| Compound | System | Method | Remark | Δz of O from the topmost clean-surface atoms (positive outward) [Å] | Distance between O and the closest Si atom [Å] | Distance between O and the closest Mo atom [Å] | Distance from O to its nearest O neighbor in the adlayer [Å] | AIM atomic charge q_O [e] |
|---|---|---|---|---|---|---|---|---|
| subsurface interstitial O under the Si-terminated tetragonal MoSi2(112) surface | the most weakly bound atom of an adsorbed layer of 4.8 O atoms/nm² (4 per cell), with the others left on the surface, most stable site 2.15 to 4.3 Å deep | rev-vdW-DF2 | a host atom moved far off its site | -2.84 | 1.74 | 2.14 | 4.92 | -1.37 |